an extra Ir atom in amorphous AlN, charge 0, mean over cells; r2SCAN+rVV10 on r2SCAN geometries (remark: not checked against measurements; a learned potential made the glass; a lower path may be missing); migration barrier over 10 Å from the lowest-energy site 3.79 eV
interstitial Ge in OSG (SiCOH) (a quarter of bridging linkages CH2), charge state 0, averaged over cells; HSE06 on r2SCAN geometries (remark: not checked against measurements; the glass is a bond-switching model); migration barrier over 10 Å from the lowest-energy site 2.61 eV
Ti interstitial in a-Al2O3, charge state +3, averaged over cells; HSE06 on r2SCAN geometries (remark: not checked against measurements; a learned potential made the glass; a lower path may be missing); migration barrier over 10 Å from the lowest-energy site 4.15 eV
Co interstitial in a-WO3, charge state +3, averaged over cells; DD-PBE0 on r2SCAN geometries (remark: not checked against measurements; a learned potential made the glass; a saddle is unconfirmed; a lower path may be missing); migration barrier over 10 Å from the lowest-energy site 2.87 eV
an extra W atom in amorphous SiO2, charge +1, mean over cells; PBEsol on r2SCAN geometries (remark: the same calculation in r2SCAN missed its lab check; a learned potential made the glass; an electronic state is unsure); migration barrier over 10 Å from the lowest-energy site 2.40 eV
Co interstitial in a-MgAl2O4, charge state 0, averaged over cells; DD-PBE0 on r2SCAN geometries (remark: not checked against measurements; a learned potential made the glass; charge or spin leaves the guest in some cells; an electronic state is unsure); migration barrier over 10 Å from the lowest-energy site 2.15 eV
single Co impurity atom in glassy SiOₓ with x = 1.5, charge state +1, averaged over cells; PBEsol on r2SCAN geometries (remark: not checked against measurements; the glass is a bond-switching model); migration barrier over 10 Å from the lowest-energy site 1.81 eV
La interstitial in a-MgSiO3, charge state +3, averaged over cells; PBEsol on r2SCAN geometries (remark: not checked against measurements; a learned potential made the glass; a lower path may be missing); migration barrier over 10 Å from the lowest-energy site 3.53 eV
interstitial Co in OSG (SiCOH) (a quarter of bridging linkages CH2), charge state +1, averaged over cells; DD-PBE0 on r2SCAN geometries (remark: not checked against measurements; the glass is a bond-switching model); migration barrier over 10 Å from the lowest-energy site 0.65 eV
Ni interstitial in a-TiO2, charge state +2, averaged over cells; r2SCAN+rVV10 on r2SCAN geometries (remark: not checked against measurements; a learned potential made the glass; a lower path may be missing; an electronic state is unsure); migration barrier over 10 Å from the lowest-energy site 2.24 eV
an extra Mo atom in amorphous TiSi2O6, charge +2, mean over cells; r2SCAN+rVV10 on r2SCAN geometries (remark: not checked against measurements; a learned potential made the glass); migration barrier over 10 Å from the lowest-energy site 2.44 eV
Al interstitial in a-La2Hf2O7, charge state +3, averaged over cells; HSE06 on r2SCAN geometries (remark: not checked against measurements; a learned potential made the glass; a lower path may be missing); migration barrier over 10 Å from the lowest-energy site 3.02 eV
an extra Ga atom in amorphous Al3O3N, charge +1, mean over cells; DD-PBE0 on r2SCAN geometries (remark: not checked against measurements; a learned potential made the glass; a lower path may be missing); migration barrier over 10 Å from the lowest-energy site 2.88 eV
Rh interstitial in a-Si4O5N2, charge state 0, averaged over cells; PBEsol on r2SCAN geometries (remark: not checked against measurements; a learned potential made the glass); migration barrier over 10 Å from the lowest-energy site 2.59 eV